Computed values

[ωB97X-V] reactant complex of the gas-phase silylation Ni(acac)2 + SiH2Cl2 → Ni(SiHCl2)(acac) + Hacac, triplet; Hacac: acetylacetone (enol), acac: acetylacetonate: Ni-O bond length (bond that breaks during the reaction) = 1.95 Å, Ni–O Mayer BO (bond cleaved in the reaction) = 0.94, H-Si bond length (bond that breaks during the reaction) = 1.47 Å, H–Si Mayer BO (bond cleaved in the reaction) = 0.94, Ni–Si separation for the bond created by the reaction = 3.62 Å, nickel-silicon bond order from Mayer analysis for the bond that the reaction forms = 0.00